ordered Sn0.5Si0.5S2 (#82) was studied in TASK, where its hole mass (harmonic mean over directions) equals 0.979 m_e.

Within r2SCAN meta-GGA, MgHfO3 (magnesium hafnate) (#155) (remark: doubtful) is found to have a hole mass (harmonic mean over directions) of 9.141 m_e.

Within r2SCAN meta-GGA, ordered K0.5Na0.5CaBr3 (#146) is found to have a hole mass (harmonic mean over directions) of 1.153 m_e.

Within r2SCAN meta-GGA, AlGa5Sb6 (#21) is found to have a hole mass (harmonic mean over directions) of 0.085 m_e.

Within rVV10, CdNa2STe (#156) is found to have a hole mass (harmonic mean over directions) of 0.309 m_e, a shear modulus (Hill average) of 13.64 GPa, a Young's modulus (Hill average) of 35.26 GPa, an elastic constant C11 of 53.46 GPa and an elastic constant C12 of 26.70 GPa.

ordered Cs1.5Rb0.5Te (#115) was studied in PBEsol+D3(BJ), where its hole mass (harmonic mean over directions) equals 1.602 m_e.

Within mBJ, HfSi2GeO8 (#35) is found to have a hole mass (harmonic mean over directions) of 2.056 m_e.

AuCs2F (#166) was studied in vdW-DF2, where its hole mass (harmonic mean over directions) equals 2.634 m_e, its shear modulus (Hill average) equals 7.20 GPa, its Young's modulus (Hill average) equals 19.29 GPa, its elastic constant C11 equals 27.65 GPa and its elastic constant C12 equals 14.13 GPa.